DFT results

* monoclinic Ta6Nb2CN3 (P2/m): r²SCAN+SOC density of states N(E) averaged over approximately EF ± 0.4 eV 0.398 states/eV per atom
* orthorhombic IrCu7 (Pmmm): HISS density of states N(E) averaged over approximately EF ± 0.4 eV 0.287 states/eV per atom
* Y3InO (Pm-3m), Cd substituting for In, 1 in 8: r²SCAN density of states N(E) averaged over approximately EF ± 0.4 eV 0.555 states/eV per atom
* LaPdGa5 (P4/mmm): HSE06 density of states N(E) averaged over approximately EF ± 0.4 eV 0.351 states/eV per atom
* trigonal LaPt4Ni (P-31m): r²SCAN-L density of states N(E) averaged over approximately EF ± 0.4 eV 0.748 states/eV per atom
* Rh3CoAl4 (P4/mmm): PBEsol density of states N(E) averaged over approximately EF ± 0.4 eV 0.328 states/eV per atom, spin polarisation near the Fermi level 6.68 %, largest single-site spin moment (m_max) 0.326 Bohr magnetons
* rhombohedral Co3Al3Si (R-3m), arsenic dopant on a silicon site (As_Si), 1 in 4: HSE06 density of states N(E) averaged over approximately EF ± 0.4 eV 0.250 states/eV per atom, spin polarisation near the Fermi level 18.77 %, largest single-site spin moment (m_max) 0.816 Bohr magnetons
* trigonal Ba3NiSb2O9 (P-3m1), neutral vacant barium site (Va_Ba) (site 1 of 2), 30-atom cell: PBEsol (remark: doubtful: the moment doesn't fit the electron count, so bands are partly filled on this k-mesh) density of states N(E) averaged over approximately EF ± 0.4 eV 0.415 states/eV per atom, spin polarisation near the Fermi level -16.68 %, net magnetic moment of the simulation cell (spin only) 1.886 Bohr magnetons, largest single-site spin moment (m_max) 0.821 Bohr magnetons
* tetragonal WPd5Cu4 (P4/mmm): PBEsol density of states N(E) averaged over approximately EF ± 0.4 eV 0.772 states/eV per atom
* Hf2Ti3N4 (P-3m1), Mn substituting for Ti (3-fold site), 1 in 12: r²SCAN density of states N(E) averaged over approximately EF ± 0.4 eV 0.397 states/eV per atom, spin polarisation near the Fermi level 0.34 %, largest single-site spin moment (m_max) 3.509 Bohr magnetons
* tetragonal CaMg14Zr (P4/mmm), neutral vacant magnesium site (Va_Mg) (site 1 of 5), 32-atom cell: r²SCAN-L density of states N(E) averaged over approximately EF ± 0.4 eV 0.596 states/eV per atom
* monoclinic tantalum ditelluride (C2/m), tin dopant on a tellurium site (Sn_Te) (site 1 of 3), 8.33% Sn: rVV10 density of states N(E) averaged over approximately EF ± 0.4 eV 0.558 states/eV per atom
* hexagonal ZrPtGa (P63/mmc), neutral zirconium-on-platinum antisite (Zr_Pt), 36-atom cell: PBEsol density of states N(E) averaged over approximately EF ± 0.4 eV 0.561 states/eV per atom
* tetragonal LaNiSiN (P4/nmm), neutral vacant lanthanum site (Va_La), 32-atom cell: PBEsol density of states N(E) averaged over approximately EF ± 0.4 eV 0.449 states/eV per atom
* tetragonal HfMoN (P4/nmm), zirconium dopant on a hafnium site (Zr_Hf), 25% Zr: rev-vdW-DF2 density of states N(E) averaged over approximately EF ± 0.4 eV 0.414 states/eV per atom
* Cu2SiTe3 (Cm): AM05 density of states N(E) averaged over approximately EF ± 0.4 eV 0.176 states/eV per atom
* Ta2N (P-31m), Cl substituting for N (site 2 of 2), 1 in 9: HSE06 density of states N(E) averaged over approximately EF ± 0.4 eV 0.353 states/eV per atom
* rhombohedral In2Ga2BAs5 (R3m): SCAN density of states N(E) averaged over approximately EF ± 0.4 eV 0.043 states/eV per atom
* NbMo3Se8 (P-6m2), P substituting for Se (site 2 of 4), 1 in 24: r²SCAN+D3(BJ) density of states N(E) averaged over approximately EF ± 0.4 eV 0.309 states/eV per atom
* Pd3AuP8 (R-3), neutral B interstitial, 24-atom cell: BEEF-vdW density of states N(E) averaged over approximately EF ± 0.4 eV 0.356 states/eV per atom
* orthorhombic Zr5In3 (Cmmm), magnesium dopant on an indium site (Mg_In) (next to 4 In and 8 Zr), 16.7% Mg: r²SCAN density of states N(E) averaged over approximately EF ± 0.4 eV 0.873 states/eV per atom
* rhombohedral LaCuO3 (R-3c), barium dopant on a lanthanum site (Ba_La), 1 in 8: r²SCAN density of states N(E) averaged over approximately EF ± 0.4 eV 0.218 states/eV per atom
* tetragonal RuAsO4 (I41md): r²SCAN+D3(BJ)-ATM density of states N(E) averaged over approximately EF ± 0.4 eV 0.367 states/eV per atom
* FeSi (Pm-3m), Sn substituting for Fe, 25% Sn: HSE06 density of states N(E) averaged over approximately EF ± 0.4 eV 0.234 states/eV per atom
* InAl3B4As8 (Cm), O substituting for As (site 7 of 8), 1 in 24: MS-PBEl density of states N(E) averaged over approximately EF ± 0.4 eV 0.092 states/eV per atom
* PtPd6Ag (Fm-3m), Cd substituting for Pd, 1 in 24: OFR2 density of states N(E) averaged over approximately EF ± 0.4 eV 1.273 states/eV per atom
* tetragonal SrLaRu2Ge2 (P4mm), gallium dopant on a germanium site (Ga_Ge) (site 1 of 2), 1 in 8: r²SCAN density of states N(E) averaged over approximately EF ± 0.4 eV 0.591 states/eV per atom
* Ta3GeN (Cmcm): HISS density of states N(E) averaged over approximately EF ± 0.4 eV 0.297 states/eV per atom
* TiHf2C2N (P3m1): r²SCAN+SOC density of states N(E) averaged over approximately EF ± 0.4 eV 0.205 states/eV per atom
* monoclinic HfZr4BN4 (Cm): PBEsol density of states N(E) averaged over approximately EF ± 0.4 eV 0.273 states/eV per atom, mixing enthalpy with respect to I4/m Hf5BN4 and I4/m Zr5BN4 0.372 meV atom⁻¹
* cubic MnCu2Ga (Fm-3m), vanadium dopant on a manganese site, 1 in 8: r²SCAN density of states N(E) averaged over approximately EF ± 0.4 eV 0.338 states/eV per atom, spin polarisation near the Fermi level -5.29 %, net magnetic moment of the simulation cell (spin only) 29.84 Bohr magnetons, largest single-site spin moment (m_max) 3.957 Bohr magnetons
* triclinic ZrMo3S7Cl (P1), far pair: GFN1-xTB (tight binding) (remark: doubtful: it relaxed to a cell whose proportions differ from the given one's by over 8%) density of states N(E) averaged over approximately EF ± 0.4 eV 0.476 states/eV per atom, pair binding energy (negative = bound) 1.394 eV